First-principles data

Sr2NiMoO6 (Fm-3m)
functional: r2SCAN+U
Néel temperature TN: 49 K
mean-field transition temperature TMF: 67 K
paramagnetic Curie temperature θp: -83 K
energy span of the magnon dispersion: 19 meV
maximum spin wave speed c_max: 13 km/s
expt.: Sr2NiMoO6 (I4/m): Néel temperature 71 K